With HSE12s, we obtain for LaRuZnB2 in I-4m2 a calculated band-gap energy of 0.00 eV. Calculations on Pb2HfSe4 in I4/mmm with PBEsol yield a calculated band-gap energy of 0.17 eV. With GLLB-SC, we obtain for zinc blende ZnTe (+1.6% [111] uniaxial strain, lateral dimensions fixed) a calculated band-gap energy of 1.81 eV. Experiment gives unstrained ZnTe (F-43m) a band gap of 2.2 eV (approximate). Calculations on GaSCl in R3m, no. 160 (constrained to the AlSCl lattice) with rev-vdW-DF2 yield a calculated band-gap energy of 2.48 eV. With r2SCAN+rVV10, we obtain for Sr2CrO2Cl2 in I4/mmm, no. 139 (constrained to the Sr2CoO2Cl2 lattice) a calculated band-gap energy of 1.37 eV. Calculations on VS2IBr in P-1, no. 2 with r2SCAN+D3(BJ)-ATM yield a calculated band-gap energy of 1.05 eV. With PBEsol0, we obtain for scheelite-type lanthanum arsenate a calculated band-gap energy of 7.19 eV. Calculations on MgHg2S3 in Cmc21, no. 36 with evGW0@r2SCAN yield a calculated band-gap energy of 1.79 eV. With HISS, we obtain for In2Al3As5 in R-3m, no. 166 a calculated band-gap energy of 0.00 eV. With PBEsol, we obtain for Cd3Mg2S5 in R3m, no. 160 a calculated band-gap energy of 1.48 eV. Calculations on TiCu5 in Cmmm, no. 65 (constrained to the TiPt5 lattice) with HISS yield a calculated band-gap energy of 0.00 eV. With DD-RSH-CAM, we obtain for Y4Te3SeF4 in Cm a calculated band-gap energy of 1.61 eV. With LDA, we obtain for ZnGaAsS in R3m a calculated band-gap energy of 0.87 eV. Calculations on Mg2GeO4 (magnesium orthogermanate) in Fd-3m, no. 227 ((001)-plane biaxial strain: +1%) with DD-r2SCANH yield a calculated band-gap energy of 6.95 eV. In experiments on Mg2GeO4 (spinel, Fd-3m), the optical gap is 5.1 eV (film, spectroscopic ellipsometry). Calculations on SnSi3 in Fmm2, no. 42 with PBEsol yield a calculated band-gap energy of 0.00 eV. Calculations on Mg3Ca in Pm-3m, no. 221 (constrained to the Mg3Y lattice) with HSE06 yield a calculated band-gap energy of 0.00 eV. With HSE06, we obtain for CsK3Au2Bi2 in Pm, no. 6 a calculated band-gap energy of 1.21 eV. Calculations on Cu2CdSiS2Se2 in Fmm2, no. 42 (at 2 GPa) with PBEsol+D3 yield a calculated band-gap energy of 1.03 eV. Calculations on Mg4YSc3Ir2 in Amm2, no. 38 ((010)-plane biaxial strain: -2.25%) with HSE06 yield a calculated band-gap energy of 0.00 eV. With r2SCANh, we obtain for Li2NbPO6 in R-3 a calculated band-gap energy of 4.54 eV. With DD-r2SCANH, we obtain for double perovskite strontium aluminum niobate (under biaxial strain of +1% in the (110) plane, other dimensions fixed) a calculated band-gap energy of 5.40 eV. Calculations on 3R-copper aluminum oxide with DD-RSH-CAM yield a calculated band-gap energy of 4.40 eV. With HSE06, we obtain for LaRuCuB2 in I-4m2, no. 119 a calculated band-gap energy of 0.00 eV. Calculations on Hg3Pb2Se5 in R3m, no. 160 with r²SCAN yield a calculated band-gap energy of 0.20 eV.